First-principles data

compound; symmetry; case; theory; remark; result
hexagonal ordered Sn₁.₅Si₁.₅N₄; P-6, #174; neutral N vacancy (next to 3 Sn), 28-site supercell; BLYP; -; calculated occupied-unoccupied gap 0.000 eV
trigonal WMoS₃Te; P3m1, #156; neutral S on the Mo site (site 1 of 2), 36-site supercell; RPBE; -; calculated occupied-unoccupied gap 0.000 eV
monoclinic PtPdRu₂Si₄; Pm, #6; Zn incorporated on the Ru sublattice (site 2 of 2), x_Zn = 25%; LDA; -; calculated occupied-unoccupied gap 0.000 eV
tetragonal ordered Ga₀.₅Al₀.₅Bi; P-4m2, #115; -; PBEsol; -; calculated occupied-unoccupied gap 0.000 eV
CuPt-type In₀.₅Al₀.₅P; -; Ge incorporated on the P sublattice (next to 1 Al and 3 In), biaxial ε_∥ = -2.4% in (0001) ({111} in cubic indices), 25% Ge; HSE06; -; calculated occupied-unoccupied gap 0.000 eV
hexagonal WSSe; P-6m2, #187; Br incorporated on the Se sublattice (site 2 of 2), sublattice concentration 1/16; LDA; -; calculated occupied-unoccupied gap 0.000 eV
rhombohedral LaBiFe₂O₆; R3, #146; Pb incorporated on the Fe sublattice (site 2 of 2), sublattice concentration 1/6; PBE0; -; "calculated occupied-unoccupied gap 1.839 eV; total spin moment per cell 4 Bohr magnetons; largest on-site spin moment 4.132 Bohr magnetons"
tetradymite-type Sb₂SeTe₂; R-3m, #166; at a (0001) biaxial strain of +2%; LAK; -; calculated occupied-unoccupied gap 0.104 eV
marcasite-type OsP2; Pnnm; neutral Os-on-P antisite, 24-atom cell; PBE0; doubtful: the moment doesn't fit the electron count, so bands are partly filled on this k-mesh; "calculated occupied-unoccupied gap 0.000 eV; total spin moment per cell 1.25 Bohr magnetons; largest on-site spin moment 0.990 Bohr magnetons"
tetragonal GeSi₁₁; P-4m2, #115; neutral Ge vacancy, 48-site supercell; PBEsol; -; calculated occupied-unoccupied gap 0.000 eV
SnPb3Se4; Pm-3m; -; rev-vdW-DF2; -; calculated occupied-unoccupied gap 0.000 eV
trigonal In₂GaP₂As; P3m1, #156; -; PBE; -; calculated occupied-unoccupied gap 0.139 eV
monoclinic ordered In₀.₃₇₅Al₀.₆₂₅Sb; Pm, #6; As incorporated on the Sb sublattice (site 4 of 8), sublattice concentration 1/16; PBE; -; calculated occupied-unoccupied gap 0.118 eV
monoclinic Cu₂In₂SeS₃; C2, #5; Zn incorporated on the Cu sublattice, sublattice concentration 1/8; PBEsol; -; calculated occupied-unoccupied gap 0.000 eV
rhombohedral ordered SnS₁.₅Se₀.₅; R-3m, #166; Bi incorporated on the Se sublattice, sublattice concentration 1/4; HSE06; -; "calculated occupied-unoccupied gap 0.000 eV; largest on-site spin moment 0.293 Bohr magnetons"
defect chalcopyrite CdAl2Te4; I-4; neutral Te-on-Al antisite (site 1 of 2), 35-atom cell; HSE06@PBE; -; "calculated occupied-unoccupied gap 0.617 eV; largest on-site spin moment 0.159 Bohr magnetons"
monoclinic ordered In₀.₂Al₀.₈Sb; Cm, #8; S incorporated on the Sb sublattice (site 2 of 5), sublattice concentration 1/15; PBEsol; -; calculated occupied-unoccupied gap 0.000 eV
MnBiS2Cl; C2/m; -; PBEsol; -; "calculated occupied-unoccupied gap 0.185 eV; calculated width of the largest electronic gap close to E_F 0.249 eV"
tetragonal MgSb₂O₆; P4₂/mnm, #136; neutral Sb on the Mg site, 36-site supercell; PBE; -; calculated occupied-unoccupied gap 0.000 eV
orthorhombic ordered Ge₀.₈₇₅Si₀.₁₂₅; Cmm2, #35; -; SCAN; -; calculated occupied-unoccupied gap 0.097 eV
monoclinic Si₄CGe₃; Pm, #6; neutral Si vacancy (site 1 of 8), 32-site supercell; PW91; -; calculated occupied-unoccupied gap 0.000 eV
triclinic InAlPSb; P1, #1; -; PBEsol; -; calculated occupied-unoccupied gap 0.056 eV
Na4PBr; R-3m; S substituting for Br, 1 in 4; PBE0; -; calculated occupied-unoccupied gap 0.000 eV
trigonal Al₄TeSeS₂; P3m1, #156; Sn incorporated on the Al sublattice (site 3 of 4), sublattice concentration 1/16; PBE+D3(BJ); -; calculated occupied-unoccupied gap 0.000 eV